According to LDA on r2SCAN+rVV10 geometries, a tetragonal P4mm PbTiO3(001) ferroelectric capacitor with Pt(001) electrodes under short-circuit boundary conditions (17 cation planes thick, ending in PbO, fcc Pt strained to fit the film, abrupt single-domain model, with Sr in place of all the outermost cations at its top interface, polarized toward the top interface) (remark: not checked against measurements; carriers spilled into the film in r2SCAN+rVV10, so barriers and fields reflect a pinned band edge, not the interface) has an out-of-plane internal field E_int in the film (positive if parallel to the polarization) of -3.8 MV/cm.

According to rev-vdW-DF2, MoO(acac) adsorbed on the Mo(110) surface (acac: acetylacetonate) has a d_max(Mo-O) within the adsorbate of 2.07 angstrom.

At the DD-RSH-CAM level, N on Si's site in beta-MoSi2 [P6222] (remark: this charge state isn't settled) shows a d_min(N–Si), q = -1 of 1.72 angstrom, a displacement of N from the lattice site in charge state -1 of 1.20 angstrom, a d_min(N–Si), q = -3 of 1.72 angstrom, a displacement of N from the lattice site in charge state -3 of 1.80 angstrom, a d_min(N–Si), q = -5 of 1.73 angstrom and a displacement of N from the lattice site in charge state -5 of 1.74 angstrom.

At the transition-state theory on optB88-vdW//r2SCAN+rVV10 level, bis(ethylcyclopentadienyl)ruthenium adsorbed on a full inhibitor layer of C6H6 (bound by C6H6 → C6H6*; 2.5 per nm²) on bare Ru(0001) surface (10 Pa gas pressure, 1.57 nm² cell) (remark: not checked against measurements; with estimated vibrations) shows a log10 of the fractional coverage of physisorbed or chemisorbed intact molecules in equilibrium with the gas at 250 °C, not counting reactions of -6.0.

At the HSE06 on r2SCAN geometries level, the P42/mnm phase of SnO2 containing 1.7×10²¹ phosphorus atoms per cm³ in place of 6.25% of its tin atoms (neutral dopants on a regular lattice, r2SCAN cell of the dopant-free crystal, SOC off) (remark: not checked against measurements) shows a cell volume times rms matrix element of the dopant potential between conduction states separated by 0.82 Å⁻¹ and lying 1.90 eV from the band edge of 3 eV Å³.

At the ωB97X-D3(BJ) level, gaseous AlS⁻ (singlet, anion of: aluminium monosulfide) shows a Hirshfeld charge on Al of -0.26 e and a Hirshfeld charge on S of -0.74 e.

At the RPBE//rev-vdW-DF2 level, Ni(CH2CHCH2)(CH2CCH2)* → Ni(CH2CHCH2)* + CH2CCH2* on Ni-terminated δ-Ni2Si(100) (b < a < c) shows an activation energy from the adsorbed reactant of 0.53 eV.

According to r2SCAN on r2SCAN+rVV10 geometries, intact adsorbed BCl3 on α-cristobalite SiO2(101) with 4.9 single silanols per nm² (coverage 0.61 per nm²) has an adsorbate-induced vacuum level shift relative to the adsorbate-free surface of 0.54 eV.

According to vdW-DF2, Co(CO)3(NO) on p(2×2)-O/Ir(111), 0.25 ML O in fcc hollows (coverage 0.98 per nm², reacted: split into CoC2NO3 (on Ir) and CO (on Ir and O), 1 Co-C bond opened and 1 Co-O bond formed) (remark: not checked against measurements; other products may be lower) has an adsorption energy with surface reaction, referenced to the gas-phase molecule (exothermic negative) of -1.60 eV.

According to HSE06 (relaxed in HSE06), an interstitial O2 molecule in 3:1:1 amorphous In-Ga-Zn oxide (ratio In:Ga:Zn) (site by a void, relaxed structure for q = 0: triplet O2, zero metal coordination on each O) (remark: a learned potential made the glass; not checked against measurements, and a related check on crystals missed; one site in one model) has an effective correlation energy U of 0.04 eV.

At the HSE06 level, Cr diffusing interstitially in cubic diamond (C) (path: the lowest for long-range travel, charge 0) (remark: a rival form or path lies close; the same calculation in r2SCAN missed its lab check) shows a ΔP_min, lowest principal value of the transition-state elastic dipole tensor less the orientational average of the ground-state one (P > 0 for expansion) of -15.5 eV, an intermediate principal value of the saddle-point elastic dipole tensor relative to the orientation-averaged ground state (positive = expansive) of 9.0 eV and a maximum eigenvalue of the elastic dipole difference P_saddle − ⟨Pgs⟩, with ⟨ ⟩ the average over orientations (positive = expansive) of 14.0 eV.

According to rev-vdW-DF2 on r2SCAN+rVV10 geometries, one He atom in a-Ga2O3 (at the bottleneck of one simulation cell, within a ring of 5 Ga and 5 O, centered 1.7 Å from the nearest atom of the unperturbed glass, shortest contact He···O 1.98 Å) (remark: not checked against measurements; a learned potential made the glass) has an activation energy for permeation, from the gas phase to the top of the easiest path through the glass of 1.31 eV and a bottleneck energy of the easiest diffusion path through the glass, relative to the most stable site of 1.03 eV.

At the transition-state theory on ωB97M-V//r2SCAN+rVV10 level, the reaction SiCl2(g) + H* → SiHCl2* (insertion in a surface bond) at a surface Si atom on H-passivated 4H-SiC(11-20) (A = 1.07 nm² per surface cell) (remark: not checked against measurements) shows a common logarithm of the barrier-crossing frequency per free site, in s⁻¹, from the gas at 1 Torr and 1100 °C of -0.5, a common logarithm of the barrier-crossing frequency per free site, in s⁻¹, from the gas at 1 Torr and 1350 °C of -0.1, a common logarithm of the barrier-crossing frequency per free site, in s⁻¹, from the gas at 1 Torr and 1600 °C of 0.2, a log10[k(1100 °C)/s⁻¹], starting from the adsorbed state of 8.5, a log10[k(1350 °C)/s⁻¹], starting from the adsorbed state of 9.1 and a log10[k(1600 °C)/s⁻¹], starting from the adsorbed state of 9.5.

According to scalar-relativistic ωB97M-V, an isolated pair of neutral Ru and Cs atoms (lowest electronic state found, relative to the separate atoms) (remark: not checked against measurements) has a pair potential V(r) at r = 0.35 Å of 8994.0 eV, a pair potential V(r) at r = 0.4 Å of 6216.6 eV, a pair potential V(r) at r = 0.45 Å of 4493.7 eV, a pair potential V(r) at r = 0.5 Å of 3336.4 eV, a pair potential V(r) at r = 0.6 Å of 1898.4 eV and a pair potential V(r) at r = 0.7 Å of 1099.3 eV.

At the ωB97M-V//ωB97X-D3(BJ) level, the gas-phase dissociation YMe2(OH) → YMe2 + OH (remark: not checked against measurements) shows a dissociation energy at 0 K of 5.50 eV.

According to transition-state theory on PBE0-D3(BJ), the gas-phase reaction Nb(NtBu)(NEt2)3 → Nb(NtBu)(NHEt)(NEt2)2 + C2H4 (remark: not checked against measurements) has a log10 k∞ (s⁻¹) at 200 °C of -16.3, a log10 k∞ (s⁻¹) at 300 °C of -11.1 and a log10 k∞ (s⁻¹) at 400 °C of -7.4.